HfZrFe10 (No. 47) by r2SCAN → total magnetic moment per atom 1.89 Bohr magnetons per atom
Cr2Pt9Ga (No. 123) by r2SCAN → total magnetic moment per atom 0.50 Bohr magnetons per atom
Ni5FeO4(BO3)2 (No. 26) by r²SCAN+U → total magnetic moment per atom 0.00 Bohr magnetons per atom
KPbVBr6 (No. 163) by r²SCAN+U+rVV10 → total magnetic moment per atom 0.22 Bohr magnetons per atom
CoPd7 (No. 139) by r2SCAN → total magnetic moment per atom 0.55 Bohr magnetons per atom
Na4Pd3IrO8 (C2/m) by r2SCAN → total magnetic moment per atom 0.06 Bohr magnetons per atom
Na3Gd(CO3)3 (No. 40) by r2SCAN → total magnetic moment per atom 0.44 Bohr magnetons per atom
VFe4Pt (No. 216) by r2SCAN → total magnetic moment per atom 1.36 Bohr magnetons per atom
Mn5Co3 (Cmmm) by r2SCAN → total magnetic moment per atom 1.75 Bohr magnetons per atom
Co4Ni4Pt5 (No. 87) by r2SCAN → total magnetic moment per atom 1.02 Bohr magnetons per atom
Ba2RhIr3O12 (C2) by r2SCAN → total magnetic moment per atom 0.00 Bohr magnetons per atom
Sr3MgGa3 (Cmcm) by r2SCAN → total magnetic moment per atom 0.01 Bohr magnetons per atom